(101)-oriented alpha-cristobalite SiO2 with 4.9 Q3 Si-OH surface sites per nm², band of the O-H stretch of hydrogen-bonded OH bonded to Si (the 2nd highest in wavenumber of 3 such; one mode per cell) at the reacting site after the step O-SiMe3* + Sn(NMe2)4 → O-Sn(NMe2)3* + SiMe3(NMe2) (earlier: SiMe3(NMe2) binds at O-H and loses NMe2 as HNMe2), A_cell = 1.6 nm² by DFT (PBEsol) (remark: not checked against measurements; the product may have lower forms; rough, from few k-points) → in-plane infrared intensity Ix + Iy per cell 1600 km/mol